Task: estimate the PW6B95-D3(BJ)//ωB97X-D3(BJ) result for the reactant complex of the gas-phase silylation ScCp2Cl + Si2H6 → Sc(SiH3)Cp2 + SiH3Cl (spin multiplicity 1) (remark: not checked against measurements).
Answer: enthalpy at 298 K relative to the separated reactants -38.0 kJ/mol

Task: estimate the ωB97X-D3(BJ) result for gaseous In((CH3)3CNH)Cl2.
Answer: dipole moment 3.75 D

Task: estimate the harmonic transition-state theory on optB88-vdW//rev-vdW-DF2 result for loss of one H atom from adsorbed MoO(OH)Cl2 to the surface, forming MoO2Cl2* and H*, on Si-terminated Mo5Si3(110) (remark: the same calculation in rev-vdW-DF2 missed its lab check on barriers; a bond is so stretched that an adsorbate may be little more than its pieces).
Answer: log10 of the forward rate constant in s⁻¹ (200 °C) -0.6, log10 of the forward rate constant in s⁻¹ (300 °C) 1.9 and log10 of the forward rate constant in s⁻¹ (400 °C) 3.6

Q: What does ωB97M-V/SMD//B3LYP-D4 give for the aqueous cleavage of the Ge-N bond of Ge(OH)3-NHGeH3 (a cluster model of germanium oxynitride) by water (pure water, 3 explicit water molecules added, associative alternative to the lowest pathway identified) (remark: this method missed its lab check)?
A: The Gibbs energy barrier at 25 °C (largest rise from the reactants or any minimum reached first) is 60.1 kJ/mol.

Q: What does r²SCAN give for one Ag interstitial in FSG (SiOF) with 7% F (charge 0 e, most stable site in each amorphous cell, cell-averaged) (remark: not checked against measurements; the glass is a bond-switching model)?
A: The solution energy (against bulk Ag) is 2.63 eV and the solution energy (against a free Ag atom) is -0.25 eV.

Task: estimate the harmonic transition-state theory on RPBE//rev-vdW-DF2 result for the reaction Ru(dmbd)(CO)3* → Ru(CH3C(CH)C(CH2)CH3)(CO)3* + H* on Ru(10-15) precovered with 11.8 H per nm² (1.69 nm² cell, dmbd: 2,3-dimethylbutadiene) (remark: may be too fast, as any rise to the separated fragments isn't counted).
Answer: log10 of the reaction probability per collision from the gas (300 °C, if the layer doesn't block it) -20.1

Q: What does r2SCAN+rVV10 give for SiH3(NiPr2) on a Ge(100)-(2×1) slab whose dimers each hold one OH and one H, with all OH on the same side of the row (molecularly adsorbed at 0.78 per nm²) (remark: at best metastable, as a reacted form is lower in r2SCAN+rVV10)?
A: The deformation energy of the surface is 0.09 eV, the deformation energy of the adsorbate is 0.06 eV, the interaction energy of the deformed adsorbate and surface is -0.90 eV and the nonlocal dispersion term of the adsorption energy is -0.44 eV.

Q: What does r2SCAN+rVV10 with HSE06 band edges give for the Ar_i defect in alpha-Bi2Te3 (remark: a lower state may be missing; this method missed its lab check)?
A: The only stable charge is 0.00 e.